GGA-PBEsol predicts that triclinic Na₂AgTlBr₅Cl (P1, no. 1) has a bulk elastic modulus of 26 GPa.
HSE12 predicts that trigonal CaScCu₂Ga₂ (P3̄m1, no. 164) has a bulk elastic modulus of 66 GPa.
SevenNet-0 (machine-learned potential) gives monoclinic CuPt₇Ge₂ (Cm, no. 8) a bulk elastic modulus of 169 GPa.
rVV10 gives trigonal TaRe₂S₅Se (P3m1, no. 156) a bulk elastic modulus of 50 GPa.
PET-OMAD-S (machine-learned potential) gives rhombohedral PtAl₄Si (R3̄m, no. 166) a bulk elastic modulus of 100 GPa.
GGA-PBEsol predicts that rhombohedral CuSiPS (R3m, no. 160) has a bulk elastic modulus of 100 GPa.
GGA-PBEsol gives tetragonal HfPdCuSi₂ (I4̄m2, no. 119) a bulk elastic modulus of 174 GPa.
PET-OMat-S (machine-learned potential) predicts that orthorhombic ZrTiNiSi₃ (Amm2, no. 38) has a bulk elastic modulus of 128 GPa.
GGA-PBEsol gives trigonal InAl₃N₂As₂ (P3m1, no. 156) a bulk elastic modulus of 97 GPa.
r²SCAN predicts that orthorhombic In₅P₄As (Imm2, no. 44) has a bulk elastic modulus of 66 GPa.
PET-OMat-S+D3(BJ) (machine-learned potential) predicts that orthorhombic TlSbS₃ (Cmc2₁, no. 36) has a bulk elastic modulus of 37 GPa.
GGA-PBEsol predicts that monoclinic Zn₂Si₂P₂SbAs (C2, no. 5) has a bulk elastic modulus of 76 GPa.